First-principles data

Within ensemble Monte Carlo (on r²SCAN's valleys corrected by HSE06, with an input set by hand), BaSrInSbO6 (F-43m) (bands: hse06, direction: fastest, kelvin: 300, field: 156, length: 50, deformation: 0.5) (remark: with an input chosen by hand, with imaginary phonons left out) is found to have a maximum drift velocity of electrons of 2.56 10⁷ cm/s, a field at which electrons reach 90% of their maximum velocity of 280 kV/cm, a drift velocity of electrons at 156 kV/cm of 1.38 10⁷ cm/s, a mean energy of electrons at 156 kV/cm of 0.072 eV, a mean velocity of electrons over their first 50 nm at 156 kV/cm of 1.31 10⁷ cm/s and an electron mobility along the field by Monte Carlo of 130 cm²/(V s).
Within ensemble Monte Carlo (on r²SCAN's valleys corrected by HSE06, with an input set by hand), ZnAlAsSe (Pmn2$_1$) (bands: hse06, direction: fastest, kelvin: 300, field: 100, length: 50, height: 0.28) (remark: with an input chosen by hand) is found to have a maximum drift velocity of electrons of 1.46 10⁷ cm/s, a field at which electrons reach 90% of their maximum velocity of 16 kV/cm, a fall of the electrons' velocity between the field of its maximum and twice that field of 15 %, a drift velocity of electrons at 100 kV/cm of 1.10 10⁷ cm/s, a mean energy of electrons at 100 kV/cm of 0.496 eV and a mean velocity of electrons over their first 50 nm at 100 kV/cm of 3.11 10⁷ cm/s.
Ba$_5$Sb$_2$O$_2$ (P4/mmm) was studied in ensemble Monte Carlo (on r²SCAN's valleys corrected by HSE06), where its maximum drift velocity of electrons equals 1.26 10⁷ cm/s, its field at which electrons reach 90% of their maximum velocity equals 65 kV/cm and its electron mobility along the field by Monte Carlo equals 230 cm²/(V s).
Within Monte Carlo on r²SCAN's valleys, YSbSe3 (P21/m) (bands: r2scan, direction: fastest, kelvin: 300, field: 100, length: 50) is found to have a maximum drift velocity of electrons of 0.86 10⁷ cm/s, a field at which electrons reach 90% of their maximum velocity of 110 kV/cm, a field at the electrons' peak velocity of 150 kV/cm, a fall of the electrons' velocity between the field of its maximum and twice that field of 22 %, a drift velocity of electrons at 100 kV/cm of 0.72 10⁷ cm/s and a mean energy of electrons at 100 kV/cm of 0.091 eV.
Within ensemble Monte Carlo (on r²SCAN's valleys corrected by HSE06), Ga$_7$BN$_8$ (Cm) is found to have a maximum drift velocity of electrons of 2.61 10⁷ cm/s, a mean velocity of electrons over their first 50 nm at 300 kV/cm of 2.72 10⁷ cm/s and a drift velocity of electrons at 300 kV/cm of 2.60 10⁷ cm/s.
α-SnSe (Pnma) (bands: hse06, direction: fastest, kelvin: 300, field: 100, length: 50, screening: 0.074) was studied in ensemble Monte Carlo (on r²SCAN's valleys corrected by HSE06, with an input set by hand) (remark: with an input chosen by hand, with couplings borrowed from higher states), where its maximum drift velocity of electrons equals 0.70 10⁷ cm/s, its field at which electrons reach 90% of their maximum velocity equals 80 kV/cm, its fall of the electrons' velocity between the field of its maximum and twice that field equals 15 %, its drift velocity of electrons at 100 kV/cm equals 0.69 10⁷ cm/s, its mean energy of electrons at 100 kV/cm equals 0.305 eV and its mean velocity of electrons over their first 50 nm at 100 kV/cm equals 0.74 10⁷ cm/s.
Within ensemble Monte Carlo (on r²SCAN's valleys corrected by HSE06), InAsO$_3$ (Pnma) (bands: hse06, direction: fastest, kelvin: 300, field: 300, length: 50) (remark: with couplings borrowed from higher states) is found to have a maximum drift velocity of electrons of 1.05 10⁷ cm/s, a field at which electrons reach 90% of their maximum velocity of 610 kV/cm, a drift velocity of electrons at 300 kV/cm of 0.72 10⁷ cm/s, a mean energy of electrons at 300 kV/cm of 0.064 eV, a mean velocity of electrons over their first 50 nm at 300 kV/cm of 0.71 10⁷ cm/s and an electron mobility along the field by Monte Carlo of 46 cm²/(V s).
Within ensemble Monte Carlo (on r²SCAN's valleys corrected by HSE06, with an input set by hand), chalcopyrite MgGeAs$_2$ (bands: hse06, direction: fastest, kelvin: 300, field: 100, length: 50, height: 0.55) (remark: with an input chosen by hand) is found to have a maximum drift velocity of electrons of 1.77 10⁷ cm/s, a field at which electrons reach 90% of their maximum velocity of 7.3 kV/cm, a field at the electrons' peak velocity of 10 kV/cm, a fall of the electrons' velocity between the field of its maximum and twice that field of 40 %, a drift velocity of electrons at 100 kV/cm of 0.43 10⁷ cm/s and a mean energy of electrons at 100 kV/cm of 0.597 eV.
CaAl$_2$S$_4$ (R$\bar{3}$m) was studied in ensemble Monte Carlo (on r²SCAN's valleys corrected by HSE06) (remark: still rising where the simulation ends), where its maximum drift velocity of electrons equals 1.364 10⁷ cm/s.
Within ensemble Monte Carlo (on r²SCAN's valleys corrected by HSE06), sulvanite-type Cu3TaSe4 (P-43m) is found to have a maximum drift velocity of electrons of 0.32 10⁷ cm/s, a field at which electrons reach 90% of their maximum velocity of 72 kV/cm, an electron mobility along the field by Monte Carlo of 73 cm²/(V s), a mean energy of electrons at 20 kV/cm of 0.045 eV, a mean velocity of electrons over their first 50 nm at 20 kV/cm of 0.12 10⁷ cm/s and a drift velocity of electrons at 20 kV/cm of 0.127 10⁷ cm/s.
Within ensemble Monte Carlo (on r²SCAN's valleys corrected by HSE06, with an input set by hand), CaBi$_2$Se$_4$ (R$\bar{3}$m) (bands: hse06, direction: fastest, kelvin: 300, field: 100, length: 50, deformation: 0.5) (remark: with an input chosen by hand) is found to have a maximum drift velocity of electrons of 0.87 10⁷ cm/s, a field at which electrons reach 90% of their maximum velocity of 52 kV/cm, a drift velocity of electrons at 100 kV/cm of 0.81 10⁷ cm/s, a mean energy of electrons at 100 kV/cm of 0.301 eV, a mean velocity of electrons over their first 50 nm at 100 kV/cm of 1.11 10⁷ cm/s and an electron mobility along the field by Monte Carlo of 190 cm²/(V s).
Ba$_2$CdAs$_2$ (Cmc2$_1$) was studied in ensemble Monte Carlo (on r²SCAN's valleys corrected by HSE06), where its maximum drift velocity of electrons equals 1.09 10⁷ cm/s, its field at which electrons reach 90% of their maximum velocity equals 19 kV/cm, its electron mobility along the field by Monte Carlo equals 630 cm²/(V s) and its mean velocity of electrons over their first 50 nm at 100 kV/cm equals 2.09 10⁷ cm/s.
BaAl$_2$Te$_4$ (P4/nbm) (bands: hse06, direction: fastest, kelvin: 300, field: 100, length: 50, screening: 0.069) was studied in ensemble Monte Carlo (on r²SCAN's valleys corrected by HSE06, with an input set by hand) (remark: with an input chosen by hand), where its maximum drift velocity of electrons equals 0.95 10⁷ cm/s, its field at which electrons reach 90% of their maximum velocity equals 65 kV/cm, its field at the electrons' peak velocity equals 91 kV/cm, its fall of the electrons' velocity between the field of its maximum and twice that field equals 22 %, its drift velocity of electrons at 100 kV/cm equals 0.95 10⁷ cm/s and its mean energy of electrons at 100 kV/cm equals 0.250 eV.
AgAl$_3$As$_2$Te$_2$ (Fmm2) (bands: hse06, direction: fastest, kelvin: 300, field: 100, length: 50) was studied in ensemble Monte Carlo (on r²SCAN's valleys corrected by HSE06) (remark: with couplings borrowed from higher states), where its maximum drift velocity of electrons equals 1.14 10⁷ cm/s, its field at which electrons reach 90% of their maximum velocity equals 20 kV/cm, its fall of the electrons' velocity between the field of its maximum and twice that field equals 14 %, its drift velocity of electrons at 100 kV/cm equals 0.85 10⁷ cm/s, its mean energy of electrons at 100 kV/cm equals 0.324 eV and its mean velocity of electrons over their first 50 nm at 100 kV/cm equals 1.46 10⁷ cm/s.
Within ensemble Monte Carlo (on r²SCAN's valleys corrected by HSE06, with an input set by hand), BaBi2O6 (P-31m) (bands: hse06, direction: fastest, kelvin: 300, field: 100, length: 50, deformation: 0.5) (remark: with an input chosen by hand) is found to have a maximum drift velocity of electrons of 1.67 10⁷ cm/s, a field at which electrons reach 90% of their maximum velocity of 380 kV/cm, a drift velocity of electrons at 100 kV/cm of 0.67 10⁷ cm/s, a mean energy of electrons at 100 kV/cm of 0.052 eV, a mean velocity of electrons over their first 50 nm at 100 kV/cm of 0.64 10⁷ cm/s and an electron mobility along the field by Monte Carlo of 84 cm²/(V s).
thortveitite-type In$_2$Si$_2$O$_7$ was studied in ensemble Monte Carlo (on r²SCAN's valleys corrected by HSE06), where its maximum drift velocity of electrons equals 2.25 10⁷ cm/s, its field at which electrons reach 90% of their maximum velocity equals 550 kV/cm, its electron mobility along the field by Monte Carlo equals 100 cm²/(V s), its mean energy of electrons at 300 kV/cm equals 0.090 eV, its mean velocity of electrons over their first 50 nm at 300 kV/cm equals 1.40 10⁷ cm/s and its drift velocity of electrons at 300 kV/cm equals 1.45 10⁷ cm/s.